Crystal	Symmetry	Case	Method	Remark	Result
one H2S molecule on free-standing graphene with a six-atom hole (one ring) whose 6 rim atoms are replaced by O	-	in its physisorption well	r2SCAN+rVV10	-	centre-of-mass height above the mid-plane of the sheet 2.39 angstrom; centre-of-mass distance from the centre of the defect measured parallel to the sheet 0.01 angstrom; angle between the line from the molecule's S to the mean of its H and the normal that points away from the sheet 180 degrees; QTAIM charge of the molecule 0.01 e; minimum distance between H of the molecule and O of the sheet 2.40 angstrom; longest S-H bond length in the molecule 1.341 Å
CH₂CHCCH adsorbate on PtSi(011) with Si termination, indexed with axes b < a < c	-	-	optB88-vdW//rev-vdW-DF2	the same calculation in rev-vdW-DF2 missed its lab check on binding energies	harmonic Gibbs free energy of adsorption at 10 Pa and 200 °C -1.40 eV; harmonic Gibbs free energy of adsorption at 10 Pa and 300 °C -1.10 eV; harmonic Gibbs free energy of adsorption at 10 Pa and 400 °C -0.82 eV
anatase TiO2	I41/amd	Rh on Ti's site	DD-RSH-CAM	-	emission FWHM at 300 K for hole capture in charge state -1 0.66 eV
baddeleyite (ZrO₂)	-	Hᵢ, net spin 1 μB at charge 0 and 0 μB at charge -1, in a metastable form at charge 0	r2SCAN meta-GGA	one charge is never the lowest (negative U); such values missed their lab check	reorganization energy in charge state 0, from the optimized geometry of charge state -1 1.42 eV; Huang–Rhys factor on the q = 0 potential energy surface, starting from the q = -1 structure 37; effective phonon energy ħΩ in charge state 0, along the 0/-1 configuration coordinate 34 meV; reorganization energy in charge state -1, from the optimized geometry of charge state 0 1.85 eV; Huang–Rhys factor on the q = -1 potential energy surface, starting from the q = 0 structure 38; effective phonon energy ħΩ in charge state -1, along the 0/-1 configuration coordinate 46 meV
amorphous ternary oxide containing indium and gallium in a mole ratio of 1 to 2	-	Ga atom (bonded to 5 O; 3.96 Å from the defect) at an O vacancy holding two H (charge +2; as one H on metal and a hydroxyl; the missing O was bonded to 4 Ga; nearest metals Ga at 1.8 Å, Ga at 2.0 Å, Ga at 2.2 Å, Ga at 2.2 Å and Ga at 3.3 Å)	r2SCAN meta-GGA	not checked against measurements; a learned potential made the glass; without the cell's charged background, about 0.2 eV higher per unit of positive charge; with the core hole its sign may differ	Ga 1s binding energy shift without final-state effects, relative to the Ga average in the defect-free film -0.30 eV; initial-state contribution to the Ga 1s binding energy shift, referenced to the same atom with no defect present -0.09 eV
ZnS	F-43m	intrinsic stacking fault on (111), with 10×10²⁰ free holes per cm³	LDA on r2SCAN geometries	not checked against measurements	fault energy per unit area 17.6 mJ/m²
clean W(110) surface	-	reaction [CHO2]* + Hf(NMe2)4 → NMe2* + [CHO2]Hf(NMe2)3* (Hf(NMe2)4 = tetrakis(dimethylamido)hafnium) at a full inhibitor layer of HCOOH (bound by HCOOH → CHO2* + ½ H2; 7.4 per nm²), less one molecule per cell,, 1.48 nm² cell	r2SCAN+rVV10	an unconfirmed saddle	qB(reacting W, TS) from Bader charge analysis 0.15 e; qB(reacting O, TS) from Bader charge analysis -1.29 e; qB(reacting Hf, TS) from Bader charge analysis 2.48 e; qB(reacting N, TS) from Bader charge analysis -1.15 e
TiO₂ (anatase, 8 f.u.) with Ti partially replaced by 1 Nd and 1 Ta	-	lowest arrangement found, stress-free	DFT (PBEsol)	the same calculation in r2SCAN+rVV10 missed its lab check; functionals give different forms of the rutile cell; these methods wrongly put other TiO2 phases below rutile	E − E_rutile -95.4 meV per formula unit
amorphous InGaZnO4	-	In atom (neighbours O at 2.10, 2.11, 2.15, 2.20 and 2.27 Å; nearest metal Zn at 3.03 Å; 4.53 Å from the defect) at an O vacancy (charge +1; the missing O was bonded to 2 Ga and 1 Zn; nearest metals Ga at 1.7 Å, Zn at 1.9 Å, In at 2.8 Å, Ga at 2.8 Å and In at 3.4 Å)	LAK on r2SCAN geometries	not checked against measurements; a learned potential made the glass; the isotropic part lacks core polarization; this form is never the stable one in HSE06	a_iso(¹¹⁵In) 105 MHz; principal value of A(¹¹⁵In) with the smallest magnitude 101 MHz; intermediate-magnitude principal value of the ¹¹⁵In hyperfine tensor 102 MHz; largest-magnitude eigenvalue of the In-115 hyperfine matrix 111 MHz
gas-phase dissociative electron attachment e⁻ + Ge(OH)(hfac) → Ge(OH)⁻ + hfac	-	hfac: hexafluoroacetylacetonato	B2GP-PLYP-D3(BJ)//ωB97X-D3(BJ)	not checked against measurements	0 K thermochemical threshold energy 3.88 eV
interstitial hydrogen in amorphous gallium zinc oxide (Ga:Zn = 2:1)	-	mean over sites, Fermi level at the conduction band minimum, against ½H2	HSE06 (relaxed in HSE06)	a learned potential made the glass; not checked against measurements	energy of formation for charge state +1 -0.03 eV; energy of formation for charge state -1 0.26 eV; ΔEf for q = -1, considering only hydridic H for q = -1 0.49 eV
the reaction HCOO* → CO2* + H* on Co(0001)	-	-	optB88-vdW//rev-vdW-DF2	not checked against measurements	reaction energy with each species adsorbed separately 0.31 eV
clean TiN(100)	-	tetrakis(dimethylamido)molybdenum adsorbed on a full inhibitor layer of acetic acid (bound by AcOH → C2H3O2* + ½ H2; 5.6 per nm²), 1.78 nm² cell, gas at 10 Pa	transition-state theory on rev-vdW-DF2//r2SCAN+rVV10	not checked against measurements; its electronic state is in doubt; with estimated vibrations	log10 of the equilibrium fractional coverage by the intact molecule at 250 °C, ignoring reactions -11.4
gaseous Ge(allyl)Me3	-	name: (allyl)trimethylgermane	binary-encounter-Bethe (BEB) theory on Hartree-Fock orbitals with an ωB97M-V threshold	not checked against measurements	k_ion (Maxwellian electrons, kBT = 2 eV) 5.1e-16 m³/s; k_ion (Maxwellian electrons, kBT = 3 eV) 3.9e-15 m³/s; k_ion (Maxwellian electrons, kBT = 5 eV) 2.5e-14 m³/s; k_ion (Maxwellian electrons, kBT = 10 eV) 1.3e-13 m³/s
beta-Si₃N₄	-	Irᵢ, net spin 0 μB at charge +3 and 1 μB at charge +2	DD-r2SCAN	the carrier changes its orbital on the way; such barriers missed their lab check, and real ones can be far lower	Eb,p (classical, CC diagram, q = +2 before capture) 0.02 eV; Marcus activation energy for hole capture by the defect in charge state +2 0.02 eV
the gas-phase silylation SiH3I + SiH4 → Si2H6 + HI	-	-	transition-state theory with Eckart tunneling on r2SCAN-D4//ωB97X-D3(BJ)	not checked against measurements	log10 k at 100 °C (high-pressure limit, k in cm³ molecule⁻¹ s⁻¹) -39.2; log10 k at 200 °C (high-pressure limit, k in cm³ molecule⁻¹ s⁻¹) -33.5; log10 k at 300 °C (high-pressure limit, k in cm³ molecule⁻¹ s⁻¹) -29.7; log10 k at 400 °C (high-pressure limit, k in cm³ molecule⁻¹ s⁻¹) -26.9
amorphous ternary oxide containing indium and zinc in a mole ratio of 5 to 1	-	O atom (neighbours In at 2.12 Å (which has 4 O), In at 2.23 Å (4 O), In at 2.25 Å (6 O), In at 2.33 Å (6 O); 2.53 Å from the defect) at an O vacancy (charge +1; the missing O was bonded to 3 In and 1 Zn; nearest metals In at 1.7 Å, Zn at 2.4 Å, In at 2.7 Å, In at 2.9 Å and In at 2.9 Å)	r2SCAN meta-GGA	a learned potential made the glass; it may ionize in a larger cell; this form is never the stable one in HSE06	s-channel spin population in the atom's projector augmented-wave sphere 0.007 electrons; α minus β p-electron population in the atom's PAW sphere 0.043 electrons
dissociation of adsorbed cyclo[CH(SiCl₃)CHCHCHCH] into cyclo[CH(SiCl₂)CHCHCHCH]* and Cl* on Ni/Si-terminated NiSi(111)	-	-	rev-vdW-DF2	-	silicon-chlorine distance in the activated complex (bond being broken) 2.73 angstrom; ν_imag of the transition state (magnitude, slab frozen) 114 cm-1; net Bader charge of the adsorbate at the transition state -2.27 e; change in forward activation energy on including zero-point energy -0.04 eV
interstitial F in amorphous In-Zn oxide (In:Zn = 1:3)	-	at a site where it rests at charge -1 as a fluoride ion, with F bonded to Zn at 2.00 Å, In at 2.36 Å, In at 2.47 Å, Fermi level at the conduction band minimum, against ½F2	DD-PBE0	a learned potential made the glass; not checked against measurements; one site in one model	energy of formation for charge state -1 -3.14 eV
borophosphosilicate glass with three B and two P to 14 Si (modelled as Si28B6P4O75)	-	reaction B-O + HF → B-F + H-O of one molecule with one B-O bond, at one 1.36 Å bond picked as typical, with the attacked B bonded to 3 O, and the leaving O to 1 B and 1 Si at an angle of 124° to the bond	r2SCAN+rVV10	this method missed its lab check on reaction energies; the glass is a bond-switching model; the attacked bond doesn't fully break	net reaction energy E_rxn (reference: molecule in vacuum and empty glass matrix, negative values favorable) -0.31 eV
the reaction Rh(acac)(cod)* → Rh(CH3C(O)CHC(CH2)O)(cod)* + H* on Rh(111) precovered with 3.8 NH per nm²	-	1.57 nm² cell, acac: acetylacetonate, cod: 1,5-cyclooctadiene	rev-vdW-DF2	the barrier may be too high, as the path starts above the reactants' lowest state	carbon-hydrogen distance in the activated complex (bond being broken) 1.38 angstrom; ν_imag of the transition state (magnitude, slab frozen) 674 cm-1; net Bader charge of the adsorbate at the transition state -0.41 e; change in forward activation energy on including zero-point energy -0.16 eV
H/Si(001)-(2×1) (fully covered apart from the reacting sites)	-	band of the rock of SiH3 bonded to Ge (2 modes per cell) at the reacting site after the step Si2H6(g) → SiH3* + SiH3* (at neighbouring atoms of two dimers in one row (bare Si and bare Ge)), 2.4 nm² cell	rev-vdW-DF2	the product may have lower forms	intensity-weighted mean harmonic frequency 487 cm-1
the gas-phase dissociative ionization e⁻ + Si(OH)3(OEt) → Si(OH)3⁺ + OEt + 2 e⁻	-	-	B2GP-PLYP-D3(BJ)//ωB97X-D3(BJ)	not checked against measurements; a structure keeps a stray imaginary mode	0 K thermochemical threshold energy 11.97 eV
NiCl₂(10-14)	-	reaction Ni(PMe3)* + 2 Cl* → Ni vacancy + NiCl2(PMe3)(g) at a top Ni atom (originally bonded to 5 Cl), 1.44 nm² cell	HSE06-D3(BJ)//r2SCAN+rVV10	not checked against measurements; a structure isn't fully relaxed; another spin state is close in energy	etch product desorption energy 3.48 eV
tetragonal Tl₂Au	I4/mcm	r2SCAN structure	PBEsol + Boltzmann transport with a constant mean free path	the same calculation in r2SCAN missed its lab check	single-band carrier concentration at 295 K from the absolute value of the mean RH 2.42 ×10²² cm⁻³; μH/λ at 295 K (mean free path λ in nm) 1.53 cm²/Vs
C54 TiSi2(001) / 4 atomic planes of W2N (fcc metal with ordered N in half of its octahedral holes)(001) / C54 TiSi2(001) junction	-	listed from the bottom up, matched at 7:8:7 surface cells, strained by up to 2.5%, each crystal's close-packed rows turned from the last one's by 14° then 14°, with a the shortest axis and c the longest	r2SCAN + Landauer transport	this method missed its lab check on sharp joins of pure metals; an idealized interface; a layer is distorted or partly rebuilt	area-specific resistance 4.63 fΩ m²; mean probability of electron backscattering at the interface 70.9 %; Landauer G/A 0.1533 ×10¹⁵ S/m²
EtOH adsorbed on bare monoclinic HfO2(-111)	-	coverage 0.76 per nm², intact	RPBE-D3//r2SCAN+rVV10	-	adsorption energy (negative if bound) -1.26 eV
gaseous HF	-	name: hydrogen fluoride	ωB97M-V//ωB97X-D3(BJ)	-	F(2p) character of the hole left by vertical ionisation 100 %; r_rms of the orbital vacated on vertical ionisation 0.7 angstrom
surface reaction TiHF₃* → TiF₃* + H* on the Al-terminated γ-TiAl(110) surface	-	-	harmonic transition-state theory on optB88-vdW//rev-vdW-DF2	the same calculation in rev-vdW-DF2 missed its lab check on barriers; the saddle is mainly another motion than the bond's breaking	log₁₀ of the forward rate constant kf (s⁻¹) at 200 °C 7.4; log₁₀ of the forward rate constant kf (s⁻¹) at 300 °C 8.5; log₁₀ of the forward rate constant kf (s⁻¹) at 400 °C 9.2; log10 of the reverse rate constant in s⁻¹ at 300 °C, per site at unit coverages 9.1
Σ3 (110) twist grain boundary in rock-salt ZrN	-	-	r2SCAN meta-GGA	not checked against measurements	ideal work of separation referenced to relaxed pristine surfaces 3.18 J/m^2; work of separation of the perfect crystal along the grain boundary planes 5.46 J/m^2
gas-phase reaction Hf(CH3O)(MeCp)2(CH3) + C6H5OH → Hf(OC6H5)(CH3O)(MeCp)2 + CH4	-	second reactant: a molecular model of a phenolic hydroxyl; surface modeled: an oxidised carbon mask, or a resist	ωB97X-D3(BJ)	-	reacting Hf-C bond length in reactant 1 2.27 angstrom; MBO(Hf–C) for the reacting bond in the first reactant 1.07; Hf Hirshfeld charge (first reactant) 0.56 e; internuclear distance of the reacting H–O bond in the second reactant 0.96 angstrom; MBO(H–O) for the reacting bond in the second reactant 0.96
gas-phase reaction SbEt3 + HF → SbEt2F + C2H6	-	-	r2SCAN-D4//PBE0-D3(BJ)	not checked against measurements; the barrier from the reactants' complex may be much higher	apparent enthalpy barrier of the single step at 298 K, relative to infinitely separated reactants 105.2 kJ/mol